Task: estimate the LAK on r²SCAN geometries result for an O atom (bonded to 2 In, 1 Ga and 1 Zn; 3.79 Å from the defect) at interstitial H (charge -1; as a hydroxyl; nearest metals Ga at 2.4 Å, In at 2.5 Å, In at 2.8 Å, In at 3.2 Å and Zn at 3.3 Å) in amorphous InGaZnO₄ quenched at 3 K/ps (remark: such values missed their lab check; a learned potential made the glass; it may ionize in a larger cell; metals trap two of the electrons, and in HSE06 such forms are almost never as stable as charge +1; includes a lasting rearrangement of the glass).
Answer: ¹⁷O quadrupolar coupling constant C_Q -3.25 MHz

Task: estimate the r²SCAN+rVV10 result for an inhibitor layer of hexafluoroacetylacetone (enol) (bound by Hhfac → C5HO2F6* + ½ H2) on pristine TiN(100) (supercell area of 1.78 nm²) (remark: this method missed its lab check on layers' densities and losses).
Answer: coverage-dependent reaction energy per added molecule (0 to 0.6 molecules per nm²) -3.35 eV, coverage-dependent reaction energy per added molecule (0.6 to 1.1 molecules per nm²) -3.27 eV, coverage-dependent reaction energy per added molecule (1.1 to 1.7 molecules per nm²) -3.03 eV and coverage-dependent reaction energy per added molecule (1.7 to 2.2 molecules per nm²) -2.69 eV

Task: estimate the r²SCAN+rVV10 result for Ca-doped antipolar orthorhombic Pbca HfO₂ with 3.12% Ca on the cation sites and 1.56% charge-compensating O vacancies on the O sites (on a (001) polar-phase template at +3% epitaxial strain, in its own energetically favored orientation, one Hf₃₁CaO₆₃ quasirandom configuration).
Answer: volume/cation 34.07 Å³ and (σxx + σyy)/2 with z along the plane normal, tensile positive 10.2 GPa

Task: estimate the ωB97M-V//ωB97X-D3(BJ) result for the gas-phase dissociation AlH2(SMe) → AlH2 + SMe (remark: not checked against measurements).
Answer: bond dissociation energy at 0 K 3.94 eV

Q: What does rev-vdW-DF2//r²SCAN+rVV10 give for the etch step (*O)3SiH + HF(g) + HF(g) → (*O)2SiHF + *OH + HF(g) (HF breaking the Si-O back bond, with a second HF as the proton's relay) on α-cristobalite SiO2(101) with 4.9 Si-H per nm² (in-plane cell area of 1.63 nm²) (remark: r2SCAN+rVV10 missed its lab check on barriers)?
A: The activation barrier relative to the adsorbed reactants is 0.81 eV, the E(TS) − E(separated reactants) is 0.11 eV, the activation energy of the reverse reaction starting from the adsorbed products is 0.28 eV and the max(E_later − E_earlier) over all pairs of states on the reaction pathway, desorption included is 0.85 eV.

Q: What does ωB97M-V/C-PCM//B3LYP-D4 give for the reaction H₂O + GaCl₂(AsH₂)(H₂O) → AsH₃ + GaCl₂(OH)(H₂O) in aqueous solution (undissociated solutes at 1 mol L⁻¹ in pure water, no explicit solvent molecules) (remark: checked against only a few measurements)?
A: The Gibbs free energy of reaction at 25 °C is 1.1 kJ mol⁻¹.

Q: What does r2SCAN give for Mg diffusion by exchange with a vacancy in CuAl₂ [No. 140] (occupying the Al lattice site, associated with a missing Al atom) (remark: this method missed its lab check; an upper bound)?
A: The Ea for diffusion at constant cv is 0.53 eV.

Q: What does r2SCAN give for ZnO [No. 186] (hexagonal wurtzite, tensile loading parallel to [21̄1̄0], cell otherwise free to deform)?
A: The interatomic distance of the most elongated Zn-O neighbor pair at 0% strain in tension is 1.973 Å, the interatomic distance of the most elongated Zn-O neighbor pair at 1% strain in tension is 1.975 Å, the interatomic distance of the most elongated Zn-O neighbor pair at 2.5% strain in tension is 1.978 Å, the interatomic distance of the most elongated Zn-O neighbor pair at 5% strain in tension is 1.985 Å, the interatomic distance of the most elongated Zn-O neighbor pair at 7.5% strain in tension is 1.993 Å and the interatomic distance of the most elongated Zn-O neighbor pair at 10% strain in tension is 2.001 Å.

Task: estimate the ωB97M-V//ωB97X-D3(BJ) result for the gas-phase dissociation SnH3(OiPr) → SnH2(OiPr) + H (remark: not checked against measurements).
Answer: bond dissociation energy at 0 K 3.12 eV

Task: estimate the HSE06 result for interstitial vanadium in diamond cubic Si [No. 227] (charge +2, spin 3/2, about Td symmetry, nucleus: V with 10 Si at 2.47 to 2.76 Å, part of the defect and with the most spin) (remark: not checked against measurements).
Answer: CQ(⁵¹V) 0.00 MHz

Task: estimate the RPBE//r²SCAN+rVV10 result for the reaction Si* + F* + Hhfac(g) → Si(hfac)* + HF(g) at a top Si atom (originally bonded to 3 N and 1 F) on β-Si₃N₄(0001) with F and NH coverages of 6.0 and 6.0 nm⁻², respectively (cell area 1.50 nm²) (remark: not checked against measurements).
Answer: energy change on ligand uptake 1.64 eV

Task: estimate the r2SCAN result for Ga on Hf's site next to interstitial H in HfZrO4 [Pc] (polar orthorhombic phase, Hf and Zr in alternate (001) planes, charge -2, C1 symmetry, local vibrational mode: the highest of 3) (remark: the structure may be metastable in r2SCAN).
Answer: fraction of the mode's kinetic energy localized on the defect's H atom 0.98